Calculated properties

According to DFT-LDA, indium bismuthide (InBi) [P63/mmc, No. 194] (remark: doubtful) has a N(E) within ~0.2 eV of EF of 0.536 states/eV per atom.
According to WC, LiGa3 [Pm-3m, No. 221] has a N(E) within ~0.2 eV of EF of 0.354 states/eV per atom.